Computed values

Crystal & Symmetry & Functional & Remark & Calculated reach of empty surface states into the gap [eV] & Calculated reach of filled surface states into the gap [eV] & Calculated part of the gap that surface states fill [eV] \\
\hline
tetragonal Ti2CaRaO6 & P4/mmm, no. 123 & a search for surface states (r2SCAN) & may differ on a face or cut of like energy & 0.03 & 0.24 & 0.26 \\
BaCdSiSe4 & Ama2 & a search for surface states (r2SCAN) & - & 0.00 & 0.14 & 0.14 \\